DFT results

At the HSE06 level, vanadium (V, which isn't a vacancy) on Ga's site in β-Ga2O3 [C2/m] (charge 0, spin 1, on the Ga site with 6 O at a mean 2.00 Å, about Cs symmetry, nucleus: Ga with 6 O at 1.94 to 2.08 Å, 3.05 Å from the atom with the most spin, mean of 2 alike) (remark: the isotropic part lacks core polarization) shows an isotropic hyperfine parameter a(⁶⁹Ga) of 42.4 MHz and a dipolar hyperfine coupling T(⁶⁹Ga) (A∥ = A_iso + 2T) of 0.99 MHz.

According to r²SCAN on HSE06 geometries, interstitial Ir in wurtzite GaN [P63mc] (charge +2, spin 1/2, about Cs symmetry, nucleus: Ga with 4 N at 1.90 to 1.92 Å, 3.49 Å from the atom with the most spin) (remark: this charge is never the stable one; the isotropic part lacks core polarization; in a test radical the isotropic part was over 25% off the all-electron value) has an isotropic hyperfine parameter a(⁶⁹Ga) of 1.74 MHz and a dipolar hyperfine coupling T(⁶⁹Ga) (A∥ = A_iso + 2T) of 5.77 MHz.